Calculated properties

TiBeSi (Pnma) by DFT-r2SCAN (remark: −2.29 eV on another face) -> ΔE_OH* (r2SCAN) -1.57 eV
Mn9Cu2Al5 (P4mm), (114) surface by DFT-r2SCAN -> surface energy σ 1.55 J m⁻²
HgSe3TeZn3 (R3m, rhombohedral) by r2SCAN+rVV10 -> density ρ 6.24 g/cm³, energy relative to competing phases 71 meV atom⁻¹, energy of cohesion 2.64 eV/atom
zinc metaarsenite (100) surface (P4_2/mbc, tetragonal) by DFT-r2SCAN -> surface energy σ 0.34 J m⁻²
cadmium hydroxyfluoride (P6_3mc, hexagonal) by r2SCAN+rVV10 -> m*_DOS,e 0.39 m₀, hole density-of-states effective mass 4.94 m₀, closest approach in energy of the next band to the lowest conduction band in the vicinity of the CBM 2.21 eV, effective electron mass mn* in the direction of lowest mass 0.36 m₀, largest principal value of the conduction-band effective mass tensor 0.47 m₀, energy separation between the CBM and the opposite-spin conduction band edge 0.00 eV
Lu6MgPt7 (R-3), (02-21) surface by DFT-r2SCAN -> surface energy σ 1.37 J m⁻²
bismuth dioxide (Pna2_1, orthorhombic) by DFT-r2SCAN -> self-trapped hole (STH) binding energy 0.23 eV, self-trapped hole level depth 0.57 eV
B4Hf3In2 (C2/m, monoclinic) by DFT-r2SCAN -> enthalpy of formation -0.74 eV/atom
Eu3GaO (I4/mcm) by DFT-r2SCAN -> rigidity modulus 28 GPa, Young modulus 71 GPa
Nb2S4SnTl (P-6m2, hexagonal) by r2SCAN+rVV10 -> V/N 20.6 Å^3/atom
Al6CoCu7 (R-3m, rhombohedral) by DFT-r2SCAN -> density ρ 6.37 g/cm³, energy relative to competing phases 25 meV atom⁻¹, energy of cohesion 4.08 eV/atom, Fermi-level density of states 0.26 per eV per atom
As15Bi2Nd15O64 (P1, triclinic) by DFT-HSE06 (remark: 4f levels left out) -> theoretical band-gap energy 3.90 eV